First-principles data

Q: What does TPSS give for Al5NAs2Sb2 (space group Cm) (pressure: 2 GPa)?
A: The reflectance at 589 nm is 30.91 %, the refractive index at 589 nm is 3.473, the extinction coefficient at 589 nm is 0.316, the refractive index at 193 nm is 1.258 and the extinction coefficient at 193 nm is 2.487.

Task: estimate the DFT-PBEsol result for intermetallic Mg2Au10AlGa (space group P-4m2).
Answer: reflectance at 589 nm 67.47 %, refractive index at 589 nm 1.613, extinction coefficient at 589 nm 3.607, refractive index at 193 nm 1.312 and extinction coefficient at 193 nm 1.518

Q: What does SCAN give for Hf4AlC2As (space group P-6m2)?
A: The reflectance at 589 nm is 45.29 %, the refractive index at 589 nm is 3.047, the extinction coefficient at 589 nm is 2.429, the refractive index at 193 nm is 1.981 and the extinction coefficient at 193 nm is 1.927.

Task: estimate the DFT-PBEsol result for atokite (Pd3Sn) (under biaxial strain of +3% in the (111) plane).
Answer: reflectance at 589 nm 69.00 %, refractive index at 589 nm 3.026, extinction coefficient at 589 nm 4.779 and extinction coefficient at 193 nm 1.789

Q: What does v2-sregTM give for Cu2SiSe3 (space group Cm) (Cm order with 50% unlike pairs)?
A: The reflectance at 589 nm is 32.72 %, the refractive index at 589 nm is 3.311, the extinction coefficient at 589 nm is 1.049, the refractive index at 193 nm is 1.985 and the extinction coefficient at 193 nm is 2.056.

Q: What does DFT-PBEsol give for bct indium (uniaxially strained by +3% along [001], zero transverse strain)?
A: The reflectance at 589 nm is 88.40 %, the refractive index at 589 nm is 1.134, the extinction coefficient at 589 nm is 5.878, the refractive index at 193 nm is 0.122 and the extinction coefficient at 193 nm is 1.767.
Experimentally, unstrained In (I4/mmm) has a refractive index of 1.83 (at 1050 nm, 298 K).

Q: What does rev-vdW-DF2 give for SrO4 (strontium superoxide) (space group P2/m)?
A: The reflectance at 589 nm is 0.116 %, the refractive index at 589 nm is 0.939, the extinction coefficient at 589 nm is 0.026, the refractive index at 193 nm is 1.790 and the extinction coefficient at 193 nm is 0.436.

Task: estimate the DFT (r2SCAN) result for NiPt3Si8 (nickel platinum silicide) (space group Pm-3m) (under biaxial strain of +2.4% in the (110) plane).
Answer: reflectance at 589 nm 40.12 %, refractive index at 193 nm 2.084 and extinction coefficient at 193 nm 2.159